amorphous phase of In-Ga-Zn-O with 3:1:2 cation stoichiometry, O atom (bonded to 4 In; 3.25 Å from the defect) at interstitial H (charge -1; as H on metal; nearest metals Zn at 1.7 Å, In at 1.8 Å, In at 2.8 Å, In at 2.8 Å and Ga at 3.4 Å) by LAK on r2SCAN geometries (remark: such values missed their lab check; a learned potential made the glass; usually not the lowest form at this charge) → quadrupole coupling C_Q of ¹⁷O 1.39 MHz
amorphous ternary oxide containing indium and zinc in a mole ratio of 5 to 1, O atom (bonded to 3 In; 3.35 Å from the defect) at interstitial H (charge +1; as a hydroxyl; nearest metals Zn at 2.4 Å, In at 2.6 Å, In at 2.7 Å, In at 3.0 Å and In at 3.1 Å) by r2SCAN meta-GGA (remark: such values missed their lab check; a learned potential made the glass) → quadrupole coupling C_Q of ¹⁷O 5.99 MHz, field-gradient asymmetry η 0.34
amorphous phase of In-Ga-Zn-O with 2:3:1 cation stoichiometry, O atom (bonded to 2 In and 1 Ga; 3.89 Å from the defect) at an O vacancy holding two H (charge +2; as one H on metal and a hydroxyl; the missing O was bonded to 1 In and 2 Ga; nearest metals Ga at 1.9 Å, In at 1.9 Å, Ga at 3.1 Å, Ga at 3.2 Å and Ga at 3.6 Å) by HSE06 on r2SCAN geometries (remark: such values missed their lab check; a learned potential made the glass; includes a lasting rearrangement of the glass) → quadrupole coupling C_Q of ¹⁷O 5.14 MHz
amorphous ternary oxide containing gallium and zinc in a mole ratio of 1 to 1, O atom (bonded to 2 Ga and 1 Zn at 1.82 to 1.97 Å), undefected host, quenched structure no. 6 by LAK on r2SCAN geometries (remark: such values missed their lab check; a learned potential made the glass) → quadrupole coupling C_Q of ¹⁷O 4.22 MHz